Calculated properties

Ti-Mo-Ag-Al compound TiMoAg3Al3 (space group Pmmm) by PBEsol+DMFT -> largest screened d-shell local moment in the paramagnetic phase 0.386 μ_B, largest unscreened (instantaneous) d-shell local moment 1.843 μ_B, quasi-particle mass in units of the bare band mass 1.243
zinc vanadium oxide ZnVO3 (space group Cmcm) by PBEsol+DMFT -> largest screened d-shell local moment in the paramagnetic phase 1.013 μ_B, largest unscreened (instantaneous) d-shell local moment 1.590 μ_B
Zr-Mn-Pt compound ZrMnPt2 (space group I4/mmm), neutral zirconium vacancy (V_Zr), 32-atom simulation cell by PBEsol+DMFT -> largest screened d-shell local moment in the paramagnetic phase 3.923 μ_B, largest unscreened (instantaneous) d-shell local moment 4.017 μ_B
Zr-Rh-Cu compound ZrRh2Cu (space group Fm-3m), nickel substitutional on copper (Ni_Cu), 1-in-8 replacement by PBEsol+DMFT -> largest screened d-shell local moment in the paramagnetic phase 0.705 μ_B, largest unscreened (instantaneous) d-shell local moment 1.186 μ_B
Ti2WAl (space group P4/mmm), neutral Al-on-W antisite, 32-atom cell by PBEsol+DMFT -> largest screened d-shell local moment in the paramagnetic phase 0.093 μ_B, largest unscreened (instantaneous) d-shell local moment 1.624 μ_B
Mn-Co-Sn-Pb compound Mn2Co4SnPb (space group P4/mmm) by PBEsol+DMFT -> largest screened d-shell local moment in the paramagnetic phase 3.587 μ_B, largest unscreened (instantaneous) d-shell local moment 3.728 μ_B
SO3 (space group P2_1/c), nickel substitutional on sulfur (Ni_S), 1-in-8 replacement by PBEsol+DMFT -> largest screened d-shell local moment in the paramagnetic phase 0.166 μ_B, largest unscreened (instantaneous) d-shell local moment 1.290 μ_B
lithium thallium titanium chloride LiTl2TiCl6 (space group P-3m1), (10-10) surface, 5.9 Å thin film by PBEsol+DMFT -> largest screened d-shell local moment in the paramagnetic phase 0.994 μ_B, largest unscreened (instantaneous) d-shell local moment 1.393 μ_B
Ba2CuP2O8, film, in (001) orientation,, thickness ≈ 13 Å, Se substituted for the outermost O by PBEsol+DMFT -> largest screened d-shell local moment in the paramagnetic phase 0.905 μ_B, largest unscreened (instantaneous) d-shell local moment 0.968 μ_B
CoTeI (space group P2_1/m), 2D sheet, thickness 1 layer by PBEsol+DMFT -> largest screened d-shell local moment in the paramagnetic phase 0.023 μ_B, largest unscreened (instantaneous) d-shell local moment 1.340 μ_B
FeSb2O6 (space group P4_2/mnm) by PBEsol+DMFT -> largest screened d-shell local moment in the paramagnetic phase 3.834 μ_B, largest unscreened (instantaneous) d-shell local moment 3.862 μ_B
strontium manganese chromium oxide SrMnCr2O8 (space group P-3), tungsten substitutional on chromium (W_Cr), 1-in-6 replacement by PBEsol+DMFT (remark: not the ground state) -> largest screened d-shell local moment in the paramagnetic phase 4.667 μ_B, largest unscreened (instantaneous) d-shell local moment 4.705 μ_B